Calculated properties

PET-OMat-S (machine-learned potential) gives CsAuSe2S (C2/c) a volume per atom of 34.5 Å3/atom.
DFT-LDA gives a neutral Se vacancy (site 3 of 3) in Y6ZnSe5 (C2/m) (36-atom cell) a N(E) within ~0.4 eV of EF of 0.448 states/eV per atom.